EuSnNAs [P3m1] by PW91 -> average electron speed at the Fermi level 2.963 10⁵ m/s, largest on-site spin moment 7.304 μB
2H-copper aluminum oxide, -3.6% biaxial strain in (0001), no Poisson relaxation by HSE06+D3(BJ) -> calculated minimum direct energy gap 3.825 eV
CPb₃ [P4̄m2] by PBEsol -> atomic volume 26.9 Å³/atom
phenacite-type germanium nitride, starting from the P63/m structure by PBE (remark: doubtful: it includes the strain energy of another functional's geometry) -> E_form 0.04 eV/atom [expt.: Ge3N4 (phase not stated): formation enthalpy -15.1 kcal/mol (298 K)]
cobalt platinum silicide CoPt₂Si₆ [P3̄m1] by MACE-MPA-0 (machine-learned potential) -> E_form -0.43 eV/atom
Cd2SbVO6 [Cmc21] by PBE+U -> E_form -1.69 eV/atom
PbSnCl4, sheet by PBE -> calculated minimum direct energy gap 2.928 eV
platinum palladium nickel germanide PtPdNi₂Ge₄ [Pm] by PET-OMat-S (machine-learned potential) (remark: without LO-TO splitting) -> maximum zone-center phonon frequency (no LO-TO splitting) 259 1/cm